DFT results

Crystal; Symmetry; System; Method; Theoretical E_gap [eV]
half-Heusler PtSnU; -; -; r²SCAN+SOC; 0.0
Ba2SrSn3O9; C2/m; on the lattice of Ba2SrTi3O9; PBEsol; 2.5
Ge3Ti2Zr2; C2/m, #12; -; PBEsol; 0.0
AsSSc3Se; Imm2, #44; -1% (001) biaxial strain; HSE12s; 0.0
AuRh5; P4/mmm, #123; in the unit cell of Rh5Ni; PBEsol; 0.0
Ag3As2Ca3Sb; P-62m, #189; -; MS1; 0.0
CO2; P6222, #180; -; HSE06; 8.7
Hf7Ni6; R-3m, #166; -; r2SCAN; 0.0